Computed values

## additional O atom in a-Ti38B25N37, one simulation cell, energetically preferred site, three Ti atoms at 1.93, 2.04 and 2.08 Å, ZPE neglected
PBEsol on rescaled r²SCAN geometries results
remark: not checked against measurements; a most stable site has a host atom moved to another place, and a lower one may have been missed; a learned potential made the glass
solution energy at the most stable site (per atom, from triplet O2 gas): -4.79 eV

## free-standing GeO2 in the rutile structure (P42/mnm, (101) slab, thickness = 6 cation layers), 2×1 cell, 2 × (O → 2 F) on each face, 46 Å² cell
r²SCAN+rVV10 results
remark: not checked against measurements; the k-mesh can miss a band edge
electron affinity (from the bulk band edge, mean of both faces): 6.66 eV

## gaseous Sr(O2CH), name: (formato)strontium
binary-encounter-Bethe (BEB) theory on G0W0 levels//ωB97X-D3(BJ) results
remark: not checked against measurements
electron-impact ionization rate coefficient (Maxwellian electrons, kT = 2 eV): 3.6e-15 m³/s
electron-impact ionization rate coefficient (Maxwellian electrons, kT = 3 eV): 1.2e-14 m³/s
electron-impact ionization rate coefficient (Maxwellian electrons, kT = 5 eV): 3.7e-14 m³/s
electron-impact ionization rate coefficient (Maxwellian electrons, kT = 10 eV): 1.1e-13 m³/s

## Al2O3/In0.5Ga0.5As(001) stack (cation-terminated substrate), O atom (bonded to 3 Al at 1.77 to 1.80 Å; 2.2 Å from the defect's centre; 2.7 Å into the amorphous Al2O3 from the interface) at an O vacancy (charge +2; 1.7 Å into the amorphous Al2O3 from the interface) in a stack
HSE06 ΔSCF results
remark: atoms' shifts narrowly missed their lab check; one small model of the interface; the alloy is an ordered stand-in
core-level O 1s binding-energy shift (relative to the same atom without the defect): 2.01 eV

## baddeleyite-type hafnium oxide, W_Hf–V_O, charge +2, spin 1, on the O site with 3 Hf at a mean 2.08 Å, about C1 symmetry, nucleus: O with 1 W at 2.17 Å and 3 Hf at 2.17 to 2.23 Å, 2.17 Å from the atom with the most spin
DD-PBE0 on HSE06 geometries results
isotropic ¹⁷O hyperfine coupling a: -4.22 MHz
axial ¹⁷O hyperfine coupling b (A∥ = a + 2b): -2.02 MHz
quadrupole coupling eQVzz/h of ¹⁷O: -1.23 MHz
net spin on the atom (in its Voronoi cell): 0.049 electrons

## an SnS-type monolayer of SnSiSe2 (Si and Se above, Sn and Se below), relaxed from a polar start
r²SCAN+rVV10 results
remark: not checked against measurements; another form is lower than the polar one
lattice constant along the armchair axis: 4.825 Å
lattice constant along the zigzag axis: 3.782 Å
thickness between its outer atomic planes: 2.77 Å
polar displacement of the metals along the armchair axis: 0.638 Å
electrostatic potential step (vacuum above minus below): -0.875 V

## amorphous InGaO_x (In/Ga = 1/5), O atom (bonded to 3 Ga; 3.51 Å from the defect) at an O vacancy (charge +2; the missing O was bonded to 3 Ga; nearest metals Ga at 1.7 Å, Ga at 2.1 Å, Ga at 2.2 Å, Ga at 2.5 Å and Ga at 3.3 Å)
r2SCAN meta-GGA results
remark: such values missed their lab check; a learned potential made the glass
quadrupole coupling C_Q of ¹⁷O: 4.81 MHz
field-gradient asymmetry η: 0.81

## monoclinic P21/c Hf0.75Zr0.25O2 with 12.5% cation-site La doping and 3.12% of O sites vacant for charge compensation, zero stress, one Hf21Zr7La4O62 special quasirandom structure (SQS)
DFT-LDA results
remark: not checked against measurements
energy relative to the polar Pca21 phase: -3.6 meV per formula unit

## ZnO (P63mc) with Re on 2.78% of the Zn sites (1.2×10²¹ cm⁻³), periodic array of neutral dopants, at the undoped r2SCAN lattice, site symmetry 1, no spin-orbit coupling
r2SCAN meta-GGA results
remark: not checked against measurements; another form is close in energy, and other methods may prefer it
magnetic moment per dopant: 3 μB
magnetic moment on Re: 2.27 μB
magnetic moment on Re's neighbors: 0.31 μB

## Y- and W-codoped o-HfO2 (Pca2₁), Y at 6.25% and W at 3.12% of the cation sublattice, unstressed, one Hf29Y2WO64 SQS, uniform polarization inversion, SA-type oxygen displacement across the cation planes, Pbcm structure on the path
DFT-LDA results
remark: not checked against measurements
switching barrier: 160.7 meV per formula unit
energy of the reversed state relative to the start, with the dopants left in place: 0.6 meV per formula unit
spontaneous polarization (half the charge switched along c): 67.5 μC/cm²

## niobium nitride (NbN) (space group P-6m2, No. 187), Ta_Nb
PBEsol on r²SCAN geometries results
remark: not checked against measurements
solution energy (against bulk Ta and bulk Nb): -0.02 eV

## amorphous InGaZnO4 quenched at 3 K/ps, O atom (neighbours Zn at 1.94 Å (which has 4 O), Zn at 2.03 Å (4 O), Zn at 2.11 Å (4 O), In at 2.13 Å (6 O); 3.46 Å from the defect) at an O vacancy (charge +2; the missing O was bonded to 2 In and 2 Zn; nearest metals Zn at 2.1 Å, In at 2.2 Å, In at 2.3 Å, Zn at 2.5 Å and Ga at 2.7 Å)
LAK ΔSCF on r²SCAN geometries results
remark: not checked against measurements; a learned potential made the glass; includes a lasting rearrangement of the glass; without the cell's charged background, about 0.2 eV higher per unit of positive charge
core-level O 1s binding-energy shift (relative to its element's mean in the defect-free film): -0.26 eV